First-principles data

| formula | symmetry | functional | p-type carrier mobility at 300 K computed with AMSET [cm²/(V s)] | peak thermoelectric power factor (PF) for holes calculated with AMSET at 300 K [μW/(cm K²)] | AMSET-predicted Seebeck coefficient α at n_h = 10¹⁹ cm⁻³ and T = 300 K [uV/K] | maximum p-type thermoelectric figure of merit at 300 K (assumed κ_L) | hole mobility μ_h at 300 K along the second-highest-mobility axis (AMSET) [cm²/(V s)] | hole POP scattering rate at 300 K (undoped crystal) [per ps] |
|---|---|---|---|---|---|---|---|---|
| tetragonal BeCdGe2P4 | I-4, #82 | AMSET without the carriers' screening of phonons (r²SCAN's bands fitted to HSE06's, with spin-orbit coupling) | 448 | 22.1 | 267 | 0.47 | 465 | 8.1 |
| tetragonal AgIn3P2Te2 | P-4m2, #115 | AMSET without the carriers' screening of phonons (r²SCAN's bands fitted to HSE06's, with spin-orbit coupling) | 282 | 5.1 | 172 | 0.12 | 369 | 16.7 |